Crystal	Symmetry	System	Theory	Remark	Result
CdInGaTe₄	P222, orthorhombic	-	r2SCAN+rVV10	-	hole effective mass (harmonic mean over directions) 0.263 mₑ
ordered Sn₀.₅Ge₀.₅Se	Pmc2₁, orthorhombic	-	DFT-LDA	-	hole effective mass (harmonic mean over directions) 0.323 mₑ
ordered Sn₀.₁₂₅Si₀.₈₇₅C	Cm, monoclinic	-	TPSS	-	hole effective mass (harmonic mean over directions) 0.682 mₑ
In5P3As2	R3m	-	r2SCAN+D4	-	hole effective mass (harmonic mean over directions) 0.115 mₑ
Zn₃Ga₂O₆	R3m, rhombohedral	+4.5% shear strain between [11-20] and [1-100]	DFT-LDA	-	hole effective mass (harmonic mean over directions) 0.868 mₑ
ordered Ge₀.₅Si₀.₅O₂	I-4, tetragonal	+2.4% biaxial strain in the (110) plane, other dimensions held	revTPSS	doubtful	hole effective mass (harmonic mean over directions) 5.118 mₑ
GaB₃N₂P₂	P3m1, trigonal	-	rev-vdW-DF2	-	hole effective mass (harmonic mean over directions) 0.957 mₑ
calomel (HgCl)	-	-	rev-vdW-DF2	-	hole effective mass (harmonic mean over directions) 1.174 mₑ
Cs₂AgBiIBr₅	I4mm, tetragonal	at 6 GPa	GGA-PBEsol	-	hole effective mass (harmonic mean over directions) 0.248 mₑ
PbBrI	-	2D form	r²SCAN	-	hole effective mass (harmonic mean over directions) 1.411 mₑ
CsF	Fm-3m, cubic	on the lattice of TlF	DFT-LDA	-	hole effective mass (harmonic mean over directions) 1.270 mₑ
Li2TaNbO6	R-3	-	GGA-PBEsol	-	hole effective mass (harmonic mean over directions) 1.681 mₑ
zinc-blende HfC	F-43m	-1.5% uniaxial strain along [001]	GGA-PBE	doubtful	hole effective mass (harmonic mean over directions) 0.729 mₑ
beta-quartz SiO₂	-	+1.5% biaxial strain in the (10-10) plane	GLLB-SC	doubtful	hole effective mass (harmonic mean over directions) 3.206 mₑ
SnGe₃Se₂Te₂	Pm, monoclinic	-	DFT-LDA	doubtful: the gap is so narrow that the bands may be inverted	hole effective mass (harmonic mean over directions) 0.258 mₑ
ScYAl2N4	P2/m	-	GGA-PBEsol	-	hole effective mass (harmonic mean over directions) 0.459 mₑ; shear modulus (VRH average) 128.9 GPa; E_Hill 322.0 GPa